Calculated properties

crystal & space group & system & functional & remark & result & expt. \\
\hline
CdZrF₆ (cadmium hexafluorozirconate) & Fm3̄m & (001) facet, 4.2 Å film & hybrid DFT (HSE06) & - & electron affinity χ 4.1 eV & - \\
InGaSe₃ & P2₁/m & 2D sheet, 1 layer & rVV10 & - & formation energy from the elements -0.3 eV per atom & - \\
Mn₂SCl₂ & C2/m & Cl_S×, 30-atom cell, from the pure elements & r2SCAN+rVV10 & - & E_form 1.1 eV & - \\
Pb5S2Se2Te & Cm & Sb substituting for Pb (next to 3 S and 3 Se), 1 in 15 & DFT (r2SCAN) & - & lattice parameter a 7.636 Å; cell parameter along the b axis 4.379 Å; c-axis length 17.70 Å; average distance from the dopant site to its 6 nearest neighbors 2.909 Å; ΔV/V (per-atom volumes) -0.019 % & - \\
Na2Tl3Br5 & - & (100) film, about 13 Å thick (on the ordered crystal's own axes), with Cs for the outermost Tl & DFT (PBEsol) & - & average nearest-neighbour interatomic distance 3.037 Å; geometric thickness (center to center of the outermost atoms) 12.03 Å; nearest-neighbour separation between a substitutional atom and the host film 3.365 Å & - \\
A-gadolinium(III) oxide & - & C_O (6-fold site), 1 in 18 & DFT (PBEsol) & - & lattice parameter a 3.720 Å; c-axis length 5.869 Å; average distance from the dopant site to its 6 nearest neighbors 2.647 Å; ΔV/V (per-atom volumes) 1.375 % & - \\
RbSb & P2₁2₁2₁ & (001) facet, 12.7 Å film & hybrid DFT (HSE06) & - & calculated smallest direct gap 1.325 eV & bulk RbSb (P212121): band gap = 0.88 eV \\
Pd₄Mn₅PtNi₄ & Amm2 & - & DFT (PBEsol) & not the ground state & near-Fermi-level density of states (DOS, window half-width ≈ 0.4 eV) 1.140 states/eV per atom; spin polarization ratio near the Fermi energy -27.92 %; largest single-site spin moment (m_max) 3.816 μB; E_mix (ref. Pd₂Pt₃Ni₂ and Pd₂Mn₃Ni₂, both I4mm) -31.62 meV per atom & - \\
Pt3In8Ga & Pm-3m & Co substituting for Pt, 1 in 6 & DFT (r2SCAN) & - & near-Fermi-level density of states (DOS, window half-width ≈ 0.4 eV) 0.386 states/eV per atom & - \\
ScFeIn₅ & Pmmm & - & DFT (r2SCAN) & - & lattice parameter a 4.537 Å; cell parameter along the b axis 4.543 Å; c-axis length 7.382 Å & - \\
CsNaCd₂Sb₂ & P3̄m1 & (112̄0) facet, 7.3 Å film & DFT (PBEsol) & - & calculated band gap E_g 0.0 eV & - \\
Sr₃CaPt₂Pd & R3m & - & DFT (r2SCAN) & - & calculated band gap E_g 0.0 eV & - \\
Ba₂IrPtGe & P4/nmm & V_Pt×, 30-atom cell, from the pure elements & hybrid DFT (HSE06) & doubtful: it includes the strain energy of another functional's geometry & E_form 1.1 eV & - \\
AlZrTe & P4/nmm & - & BLYP & - & near-Fermi-level density of states (DOS, window half-width ≈ 0.4 eV) 0.741 states/eV per atom & - \\
CeNi₉Si₂ & I4₁/amd & Si_Ni× (10-fold site), 24-atom cell & DFT (r2SCAN) & doubtful: the average over energy may be far from the value at the Fermi level itself, and can even change the other way & near-Fermi-level density of states (DOS, window half-width ≈ 0.4 eV) 1.053 states/eV per atom & - \\
MnRuCoSn & F4̄3m & (110) facet, 6.4 Å film & N12 & - & total magnetic moment per atom 1.0 μ_B/atom & - \\